* LiLuCl₂ in #194, nonmagnetic calculation: r²SCAN shear modulus of elasticity 30 GPa, modulus of elasticity in tension 72 GPa
* TiCo₂Si₂ in #139: r²SCAN shear modulus of elasticity 103 GPa, modulus of elasticity in tension 264 GPa
* Zr₅Pb₂C₃ in #166: r²SCAN shear modulus of elasticity 89 GPa, modulus of elasticity in tension 220 GPa
* YBeC in #194: r²SCAN shear modulus of elasticity 133 GPa, modulus of elasticity in tension 305 GPa